O vacancy near the amorphous HfO₂/amorphous InGa₃Zn₂O₈ interface, 0.7 Å into the amorphous InGa3Zn2O8 from interface 2, total charge +2, reaction: H in the O vacancy + H on a nearby anion → the vacancy + H2
functional: HISS
remark: one path at one site in one model; not checked against measurements
E_TS − E_FS: 0.21 eV

O vacancy in the near-interface region of amorphous Al₂O₃ on (001)-oriented bixbyite In₂O₃, 4.7 Å into the bixbyite In2O3 from interface 1, total charge +2, reaction: H in the O vacancy + H on a nearby anion → the vacancy + H2
functional: r2SCAN
remark: one path at one site in one model; the H2 is bound to the site; the end is hardly a minimum; not checked against measurements
E_TS − E_FS: 0.02 eV
ΔE_rxn: 0.83 eV